formula	symmetry	method	formation energy [eV per atom]
Sc7Hf	Immm	DFT (r2SCAN)	0.08